First-principles data

reaction Ru(cyclo[C(CH(CH3)2)CHCHC(CH2)CHCH])* → Ru* + cyclo[C(CH(CH3)2)CHCHC(CH2)CHCH]* on Ru(0001) by rev-vdW-DF2 → Ru-C bond length in the transition state (breaking bond) 2.15 angstrom, magnitude of the imaginary vibrational wavenumber at the saddle point, slab kept rigid 66 cm⁻¹, Bader charge on the adsorbate in the transition state (net) -0.49 e, zero-point energy correction to the forward activation energy -0.03 eV